DFT results

In₂AlSb₃ (space group No. 156) was studied in DFT-PBEsol, where its volume equals 32.5 Å³/atom.